{"formula": "Au2ZnAt4", "sg": "I-42m", "case": "(101)-oriented surface, 5.7 Å film", "xc": "DFT-HSE06", "electron affinity (EA) [eV]": 2.70}
{"formula": "ZrRhAs", "sg": "P-62m", "case": "(10-10)-oriented surface, 17.2 Å film", "xc": "DFT-HSE06", "remark": "doubtful: it includes the strain energy of another functional's geometry", "surface energy [J/m²]": 2.09}
{"formula": "ZrSeTe", "sg": "P63mc", "case": "ultrathin sheet, 5 layers", "xc": "mBEEF", "ionization energy [eV]": 5.20}
{"formula": "ScBi2SbTe6", "sg": "Pm", "case": "ultrathin sheet, 2 layers", "xc": "HSE06+D3", "nearest-neighbor distance averaged over all atoms [angstrom]": 2.950, "thickness between the outermost atoms [angstrom]": 17.84, "average layer-to-layer distance [angstrom]": 10.48}
{"formula": "La6InSn2", "sg": "P-62m", "xc": "PET-OMat-S (machine-learned potential)", "ΔEf [eV per atom]": -0.53}
{"formula": "SrAlSiH", "sg": "P3m1", "case": "(11-20)-oriented surface, 4.2 Å film", "xc": "HSEsol", "electron affinity (EA) [eV]": 3.01}
{"formula": "Li2PdI6", "sg": "P-31m", "case": "ultrathin sheet, 1 layer", "xc": "PET-OMAD-S+D3(BJ) (machine-learned potential)", "cleavage energy [J/m²]": 0.37}
{"formula": "Co5Cu2", "sg": "R-3m", "case": "(11-20)-oriented surface, 4.9 Å film", "xc": "r²SCAN+rVV10", "magnetic moment [μ_B/atom]": 1.37}